First-principles data

r2SCAN on PBEsol geometries run on Ir in Fm-3m, randomly placed interstitial H atoms, 12.0 per 100 lattice sites finished: rough share of the projected density of states at the Fermi level (on Ir) = 100 %, rough share of the projected density of states at the Fermi level (on H) = 0.0 %
r2SCAN on PBEsol geometries run on rhodium aluminide (RhAl) in Pm-3m, random distribution of interstitial nitrogen, N_defects/N_sites = 11.8/100 (remark: a cell changed shape, which a film might not allow; not fully relaxed) finished: rough share of the projected density of states at the Fermi level (on Rh) = 92 %, rough share of the projected density of states at the Fermi level (on Al) = 2 %, rough share of the projected density of states at the Fermi level (on N) = 5 %
r2SCAN on PBEsol geometries run on Ta30Ti45N25 in the amorphous state, formed by rapid cooling of the melt (remark: one sample is partly crystalline; a learned potential made the glass) finished: rough share of the projected density of states at the Fermi level (on Ta) = 38 %, rough share of the projected density of states at the Fermi level (on Ti) = 60 %, rough share of the projected density of states at the Fermi level (on N) = 2 %
r2SCAN on PBEsol geometries run on dihafnium silicide (Hf2Si) in I4/mcm, random vacancies on the Si sublattice, 19% of Si sites, equivalent to 6.2 per 100 total lattice sites finished: rough share of the projected density of states at the Fermi level (on Hf) = 96 %, rough share of the projected density of states at the Fermi level (on Si) = 4 %
r2SCAN on PBEsol geometries run on ruthenium monoaluminide (RuAl) in Pm-3m, antisite mixing between the sublattices, long-range order parameter S = 0.51, with 1 fully ordered and 0 fully disordered (remark: run without spin, though such a defect may be magnetic) finished: rough share of the projected density of states at the Fermi level (on Ru) = 98 %, rough share of the projected density of states at the Fermi level (on Al) = 2 %
r2SCAN on PBEsol geometries run on dinickel silicide (Ni2Si) in Pnma, random vacancies on the Ni sublattice, 5% of Ni sites, equivalent to 3.1 per 100 total lattice sites finished: rough share of the projected density of states at the Fermi level (on Si) = 7 %, rough share of the projected density of states at the Fermi level (on Ni) = 93 %
r2SCAN on PBEsol geometries run on scandium trialuminide (Al3Sc) in Pm-3m, random distribution of interstitial hydrogen, 12.0 per 100 lattice sites, initial site selected by a machine-learning potential (remark: the interstitials may not be on their most stable site) finished: rough share of the projected density of states at the Fermi level (on Sc) = 64 %, rough share of the projected density of states at the Fermi level (on Al) = 34 %, rough share of the projected density of states at the Fermi level (on H) = 2 %
r2SCAN on PBEsol geometries run on tungsten silicide (WSi2) in I4/mmm, random distribution of interstitial oxygen, N_defects/N_sites = 3.2/100 finished: rough share of the projected density of states at the Fermi level (on W) = 80 %, rough share of the projected density of states at the Fermi level (on Si) = 19 %, rough share of the projected density of states at the Fermi level (on O) = 1 %
r2SCAN on PBEsol geometries run on TiSi in Pnma, antisite disorder, long-range order parameter 0.75, where 1 is ordered and 0 random (remark: run without spin, though such a defect may be magnetic; the lattice partly rebuilt itself on relaxing; a cell changed shape, which a film might not allow) finished: rough share of the projected density of states at the Fermi level (on Ti) = 93 %, rough share of the projected density of states at the Fermi level (on Si) = 7 %
r2SCAN on PBEsol geometries run on dipalladium silicide (Pd2Si) in P-62m, random vacancies on the Pd sublattice, 18% of Pd sites, equivalent to 12.2 per 100 total lattice sites (remark: a cell changed shape, which a film might not allow) finished: rough share of the projected density of states at the Fermi level (on Si) = 19 %, rough share of the projected density of states at the Fermi level (on Pd) = 81 %
r2SCAN on PBEsol geometries run on TiSi2 in Fddd, randomly placed P atoms on Si sites, 2.9 per 100 lattice sites, or 4% of the Si sites finished: rough share of the projected density of states at the Fermi level (on Ti) = 82 %, rough share of the projected density of states at the Fermi level (on Si) = 17 %, rough share of the projected density of states at the Fermi level (on P) = 1 %
r2SCAN on PBEsol geometries run on RuSi in Pm-3m, antisite disorder, long-range order parameter 0.51, where 1 is ordered and 0 random (remark: the lattice partly rebuilt itself on relaxing; a cell changed shape, which a film might not allow) finished: rough share of the projected density of states at the Fermi level (on Si) = 6 %, rough share of the projected density of states at the Fermi level (on Ru) = 94 %
r2SCAN on PBEsol geometries run on Ru2Al3 in I4/mmm, ruthenium atoms randomly occupying aluminum lattice sites, 5% of Al sites, equivalent to 3.0 per 100 total lattice sites (remark: run without spin, though such a defect may be magnetic) finished: rough share of the projected density of states at the Fermi level (on Al) = 5 %, rough share of the projected density of states at the Fermi level (on Ru) = 95 %
r2SCAN on PBEsol geometries run on IrAl in Pm-3m, randomly placed Ir atoms on Al sites, 6.1 per 100 lattice sites, or 12% of the Al sites (remark: a cell changed shape, which a film might not allow) finished: rough share of the projected density of states at the Fermi level (on Ir) = 99 %, rough share of the projected density of states at the Fermi level (on Al) = 1 %
r2SCAN on PBEsol geometries run on tantalum heminitride (Ta2N) in P-3m1, carbon atoms randomly occupying nitrogen lattice sites, 18% of N sites, equivalent to 6.1 per 100 total lattice sites finished: rough share of the projected density of states at the Fermi level (on Ta) = 95 %, rough share of the projected density of states at the Fermi level (on N) = 4 %, rough share of the projected density of states at the Fermi level (on C) = 1 %
r2SCAN on PBEsol geometries run on dimolybdenum nitride (Mo2N) in I4_1/amd, oxygen atoms randomly occupying nitrogen lattice sites, 9% of N sites, equivalent to 3.1 per 100 total lattice sites (remark: the perfect host distorts too; even the perfect host changes shape in PBEsol, so it may not keep this structure) finished: rough share of the projected density of states at the Fermi level (on Mo) = 95 %, rough share of the projected density of states at the Fermi level (on N) = 4 %, rough share of the projected density of states at the Fermi level (on O) = 1 %
r2SCAN on PBEsol geometries run on amorphous Ru20Al80, melt-quenched (remark: a learned potential made the glass) finished: rough share of the projected density of states at the Fermi level (on Ru) = 71 %, rough share of the projected density of states at the Fermi level (on Al) = 29 %
r2SCAN on PBEsol geometries run on tantalum trialuminide (Al3Ta) in I4/mmm, antisite mixing between the sublattices, tetragonal D022, degree of long-range order 0.75 on a scale from 0 for random to 1 for ordered finished: rough share of the projected density of states at the Fermi level (on Ta) = 82 %, rough share of the projected density of states at the Fermi level (on Al) = 18 %
r2SCAN on PBEsol geometries run on vanadium disilicide (VSi2) in P6_222, silicon atoms randomly occupying vanadium lattice sites, 17% of V sites, equivalent to 5.8 per 100 total lattice sites finished: rough share of the projected density of states at the Fermi level (on V) = 85 %, rough share of the projected density of states at the Fermi level (on Si) = 15 %
r2SCAN on PBEsol geometries run on Mo3Si in Pm-3n, antisite disorder, long-range order parameter 0.89, where 1 is ordered and 0 random finished: rough share of the projected density of states at the Fermi level (on Si) = 2 %, rough share of the projected density of states at the Fermi level (on Mo) = 98 %
r2SCAN on PBEsol geometries run on Rh80N20 in the amorphous state, formed by rapid cooling of the melt (remark: some light atoms bonded to each other; a learned potential made the glass) finished: rough share of the projected density of states at the Fermi level (on Rh) = 98 %, rough share of the projected density of states at the Fermi level (on N) = 2 %
r2SCAN on PBEsol geometries run on hafnium(III) nitride (HfN) in Fm-3m, molybdenum atoms randomly occupying hafnium lattice sites, 6% of Hf sites, equivalent to 2.9 per 100 total lattice sites finished: rough share of the projected density of states at the Fermi level (on Hf) = 73 %, rough share of the projected density of states at the Fermi level (on N) = 17 %, rough share of the projected density of states at the Fermi level (on Mo) = 10 %
r2SCAN on PBEsol geometries run on Cu in Fm-3m, randomly placed interstitial O atoms, 5.8 per 100 lattice sites finished: rough share of the projected density of states at the Fermi level (on Cu) = 95 %, rough share of the projected density of states at the Fermi level (on O) = 5 %
r2SCAN on PBEsol geometries run on Ta48Al12C40 in the amorphous state, formed by rapid cooling of the melt (remark: some light atoms bonded to each other; one sample is partly crystalline; a learned potential made the glass) finished: rough share of the projected density of states at the Fermi level (on Ta) = 87 %, rough share of the projected density of states at the Fermi level (on Al) = 2 %, rough share of the projected density of states at the Fermi level (on C) = 11 %
r2SCAN on PBEsol geometries run on W2N in I41/amd, randomly placed N vacancies, 6.2 per 100 lattice sites, or 19% of the N sites finished: rough share of the projected density of states at the Fermi level (on W) = 96 %, rough share of the projected density of states at the Fermi level (on N) = 4 %
r2SCAN on PBEsol geometries run on Cu3Al in Pmmn, aluminum atoms randomly occupying copper lattice sites, 8% of Cu sites, equivalent to 6.2 per 100 total lattice sites finished: rough share of the projected density of states at the Fermi level (on Al) = 13 %, rough share of the projected density of states at the Fermi level (on Cu) = 87 %
r2SCAN on PBEsol geometries run on AuAl in P2_1/m, gold atoms randomly occupying aluminum lattice sites, 12% of Al sites, equivalent to 6.0 per 100 total lattice sites (remark: the perfect host distorts too; a cell changed shape, which a film might not allow) finished: rough share of the projected density of states at the Fermi level (on Al) = 21 %, rough share of the projected density of states at the Fermi level (on Au) = 79 %
r2SCAN on PBEsol geometries run on NbSi2 in P6222, randomly placed Si atoms on Nb sites, 3.2 per 100 lattice sites, or 10% of the Nb sites (remark: many defects may have changed form on relaxing) finished: rough share of the projected density of states at the Fermi level (on Nb) = 80 %, rough share of the projected density of states at the Fermi level (on Si) = 20 %
r2SCAN on PBEsol geometries run on Al2Ti in Cmmm, titanium atoms randomly occupying aluminum lattice sites, 9% of Al sites, equivalent to 6.2 per 100 total lattice sites (remark: run without spin, though such a defect may be magnetic) finished: rough share of the projected density of states at the Fermi level (on Ti) = 94 %, rough share of the projected density of states at the Fermi level (on Al) = 6 %
r2SCAN on PBEsol geometries run on TaN in P-6m2, randomly placed H atoms on N sites, 11.8 per 100 lattice sites, or 24% of the N sites (remark: many defects may have changed form on relaxing; not fully relaxed) finished: rough share of the projected density of states at the Fermi level (on Ta) = 94 %, rough share of the projected density of states at the Fermi level (on N) = 6 %, rough share of the projected density of states at the Fermi level (on H) = 0.0 %
r2SCAN on PBEsol geometries run on Ti5Si3 in P63/mcm, randomly placed Ti atoms on Si sites, 6.2 per 100 lattice sites, or 17% of the Si sites finished: rough share of the projected density of states at the Fermi level (on Ti) = 99 %, rough share of the projected density of states at the Fermi level (on Si) = 1 %
r2SCAN on PBEsol geometries run on AuAl2 in Fm-3m, antisite disorder, long-range order parameter 0.74, where 1 is ordered and 0 random finished: rough share of the projected density of states at the Fermi level (on Al) = 39 %, rough share of the projected density of states at the Fermi level (on Au) = 61 %